Within r²SCAN, Li5Ca7Sn11 in Cmcm is found to have an interband ε2 (0.5 eV) of 12, an interband ε2 (0.75 eV) of 9.4, an interband ε2 (1 eV) of 11, an interband ε2 (1.25 eV) of 14, an interband ε2 (1.5 eV) of 14 and an interband ε2 (2 eV) of 18. Within r²SCAN, Ni3AgO in Pm-3m is found to have an interband ε2 (0.5 eV) of 33, an interband ε2 (0.75 eV) of 24, an interband ε2 (1 eV) of 19, an interband ε2 (1.25 eV) of 15, an interband ε2 (1.5 eV) of 14 and an interband ε2 (2 eV) of 12. Ti6PtC4 in Cmcm was studied in r²SCAN, where its interband ε2 (0.5 eV) equals 59, its interband ε2 (0.75 eV) equals 52, its interband ε2 (1 eV) equals 40, its interband ε2 (1.25 eV) equals 32, its interband ε2 (1.5 eV) equals 18 and its interband ε2 (2 eV) equals 16. Within r²SCAN, Y3Au4Ga2 in C2/m is found to have an interband ε2 (3 eV) of 7.7 and an interband ε2 (5 eV) of 8.2. Within r²SCAN, HfTiN in P3m1 is found to have an interband ε2 (0.5 eV) of 19, an interband ε2 (0.75 eV) of 23, an interband ε2 (1 eV) of 24, an interband ε2 (1.25 eV) of 21, an interband ε2 (1.5 eV) of 17 and an interband ε2 (2 eV) of 16. Within r²SCAN, ScNiIrSn in F-43m is found to have an interband ε2 (0.5 eV) of 102, an interband ε2 (0.75 eV) of 96, an interband ε2 (1 eV) of 31, an interband ε2 (1.25 eV) of 10, an interband ε2 (1.5 eV) of 11 and an interband ε2 (2 eV) of 13. Within r²SCAN, Sc3Au4Sn4 in Immm is found to have an interband ε2 (0.5 eV) of 43, an interband ε2 (0.75 eV) of 33, an interband ε2 (1 eV) of 30, an interband ε2 (1.25 eV) of 28, an interband ε2 (1.5 eV) of 28 and an interband ε2 (2 eV) of 25. CuSn4 in P4/mmm was studied in r²SCAN, where its interband ε2 (0.5 eV) equals 98, its interband ε2 (0.75 eV) equals 49, its interband ε2 (1 eV) equals 49, its interband ε2 (1.25 eV) equals 36, its interband ε2 (1.5 eV) equals 30 and its interband ε2 (2 eV) equals 14.